Computed values

[PBEsol] T2-MgAl2C2, at 2 GPa: volume change = -1.425 %
[PBEsol] gamma-TiAl (P4/mmm), at 20 GPa: volume change = -12.13 %
[PBEsol] 3R-calcium disilicide, at 2 GPa: volume change = -2.841 %
[PBEsol] LaCu2 (P6/mmm, hexagonal), at 7.5 GPa: volume change = -8.325 %
[PBEsol] α-GeTe (R3m), at 3 GPa: volume change = -5.514 %
[PBEsol] YAlN2 (P3m1), at 6 GPa: volume change = -3.950 %
[PBEsol] wurtzite boron monophosphide, at 16 GPa: volume change = -7.771 %
[PBEsol] layered LiCoO2 (R-3m), at 3 GPa: volume change = -1.741 %
[PBEsol] LiScS2 (R-3m, rhombohedral), at 8 GPa: volume change = -10.01 %
[PBEsol] GaN (gallium mononitride), at 12 GPa: volume change = -5.395 %
[PBEsol] TaP (tantalum monophosphide) (I4_1md, tetragonal), at 2 GPa: volume change = -0.890 %
[PBEsol] LaOCl (P4/nmm), at 3 GPa: volume change = -3.376 %
[PBEsol] Ti2CS MAX phase, at 10 GPa: volume change = -4.529 %
[PBEsol] 2H-zinc monosulfide, at 5 GPa: volume change = -5.467 %
[PBEsol] AlN (aluminium nitride), at 6 GPa: volume change = -2.780 %
[PBEsol] δ-AuSn (P6_3/mmc, hexagonal), at 6 GPa: volume change = -5.508 %
[PBEsol] tetragonal titanium(II) hydride, at 6 GPa: volume change = -3.690 %
[PBEsol] cassiterite (tin(IV) oxide), at 6 GPa: volume change = -2.928 %
[PBEsol] delta′-niobium(III) nitride (P6_3/mmc, hexagonal), at 12 GPa: volume change = -3.223 %
[PBEsol] PbTiO3 (P4mm), at 12 GPa: volume change = -8.877 %
[PBEsol] ordered AlP0.5Sb0.5 (P-4m2, tetragonal), at 1 GPa: volume change = -1.429 %
[PBEsol] SiC (P3m1), at 7.5 GPa: volume change = -3.134 %
[PBEsol] φ-AgIn2 (I4/mcm, tetragonal), at 1 GPa: volume change = -1.437 %
[PBEsol] LiBaAs (P-6m2, hexagonal), at 0.5 GPa: volume change = -1.298 %